Calculated properties

CdSnS2 (space group R-3m) was studied in r²SCAN, where its net spin moment equals 0.00 Bohr magnetons per atom.
radium samarium oxide (Ra₃Sm₄O₉) (space group P-6, No. 174) was studied in r²SCAN (remark: 4f moments left out), where its net spin moment equals 0.00 Bohr magnetons per atom.
Within GGA-PBE, vanadium ruthenium phosphide (V₃RuP₄) (space group Cmce, No. 64) is found to have a net spin moment of 0.00 Bohr magnetons per atom.
lanthanum copper oxide (LaCu₃O₄) (space group Pm-3n, No. 223) was studied in GGA-PBE, where its net spin moment equals 0.00 Bohr magnetons per atom.
chromium orthovanadate (CrVO₄) (space group Pnc2, No. 30) was studied in r²SCAN, where its net spin moment equals 0.50 Bohr magnetons per atom.
Within GGA-PBE, NdAuSn (space group P63mc) (remark: 4f moments left out) is found to have a net spin moment of 0.00 Bohr magnetons per atom.
manganese osmium oxide (MnOs₂O₆) (space group R3, No. 146) was studied in r2SCAN+U, where its net spin moment equals 0.56 Bohr magnetons per atom.
barium scandium oxide (Ba₂Sc₂O₅) (space group P4/mmm, No. 123) was studied in r²SCAN, where its net spin moment equals 0.00 Bohr magnetons per atom.
Within r²SCAN, lutetium zirconium oxide (Lu₂Zr₃O₉) (space group P1, No. 1) is found to have a net spin moment of 0.00 Bohr magnetons per atom.
Mn₃HF₅ (space group Pmn2₁, No. 31) was studied in r2SCAN+U (remark: the magnetic order is undecided), where its net spin moment equals 0.00 Bohr magnetons per atom.
Mg₃Br₄Cl₂ (space group C2/m, No. 12) was studied in r2SCAN+rVV10, where its net spin moment equals 0.00 Bohr magnetons per atom.
Nb4Co2C (space group Fd-3m) was studied in r²SCAN, where its net spin moment equals 0.51 Bohr magnetons per atom.
Within GGA-PBE, PbSb2O6-type strontium metaantimonate is found to have a net spin moment of 0.00 Bohr magnetons per atom.
the Sc-Ni-Ga compound Sc₄Ni₅Ga₃ (space group Pm, No. 6) was studied in GGA-PBE, where its net spin moment equals 0.00 Bohr magnetons per atom.
lithium cobalt oxide (Li₃Co₅O₁₀) (space group C2/m, No. 12) was studied in r²SCAN (remark: the magnetic order is undecided), where its net spin moment equals 0.00 Bohr magnetons per atom.
KSnBr3 (space group Pnma) was studied in HSEsol, where its net spin moment equals 0.00 Bohr magnetons per atom.
the Gd-Al compound GdAl₂ (space group P6₃/mmc, No. 194) was studied in GGA-PBE, where its net spin moment equals 2.45 Bohr magnetons per atom. Experimentally, GdAl2 (MgCu2 type (C15), Fd-3m) has a saturation moment per atom of 2.3 μB (0 K).
Within r2SCAN+U+rVV10, Mn₄NCl₅ (space group R3, No. 146) is found to have a net spin moment of 0.00 Bohr magnetons per atom.
NiV(BO₃)₂ (space group R-3, No. 148) was studied in r2SCAN+U, where its net spin moment equals 0.00 Bohr magnetons per atom.
Within r²SCAN, Lu3Ni3Bi4 (space group I-43d) is found to have a net spin moment of 0.00 Bohr magnetons per atom.
Within HSEsol, TlAcSe2 (space group Amm2) is found to have a net spin moment of 0.00 Bohr magnetons per atom.
Within rev-vdW-DF2, Th₂AsP₂ (space group P4/nmm, No. 129) is found to have a net spin moment of 0.00 Bohr magnetons per atom.
Within r²SCAN, rhodium sesquioxide (Rh₂O₃) (space group R-3m, No. 166) is found to have a net spin moment of 0.00 Bohr magnetons per atom.
Within r2SCAN+D4, phosphorus oxyfluoride (POF₃) (space group P2₁/c, No. 14) is found to have a net spin moment of 0.00 Bohr magnetons per atom.